Computed values

With SevenNet-l3i5 (machine-learned potential), we obtain for Pb5STe4 (space group R-3m) an energy of formation of -0.43 eV/atom.

Calculations on silver bismuth telluride (AgBiTe2) (space group No. 160) with r2SCAN+rVV10 yield an energy of formation of 0.00 eV/atom.

Calculations on lithium yttrium bromide (LiYBr4) (space group No. 10) with DFT (LDA) (remark: doubtful: it includes the strain energy of another functional's geometry) yield an energy of formation of -2.06 eV/atom.

With mBJ, we obtain for lutetium aluminum chloride (LuAlCl6) (space group No. 5) a computed band gap of 6.33 eV.

With r2SCAN+rVV10, we obtain for molybdenum vanadium telluride (MoVTe4) (space group No. 164) (+1% (0001) biaxial strain) a strain normal to the (0001) plane of -0.550 %.

Calculations on strontium barium yttrium telluride (SrBa2YTe4) (space group No. 10) with MACE-MPA-0 (machine-learned potential) (remark: without LO-TO splitting) yield a top optical phonon of 126 cm-1.

Calculations on Rb2MnFeC6N6 (space group Fm-3m) (+1% uniaxial strain along [111]) with r2SCAN-L yield a density of states within about 0.4 eV of the Fermi level of 0.257 states/eV per atom, a spin polarisation near the Fermi level of -99.06 % and a largest spin moment on one atom of 0.936 μB.

With BLYP, we obtain for barium strontium hafnium sulfide (BaSrHfS4) (space group No. 65) (-0.5% (001) biaxial strain) (remark: doubtful) a hole mass (harmonic mean over directions) of 0.853 m_e.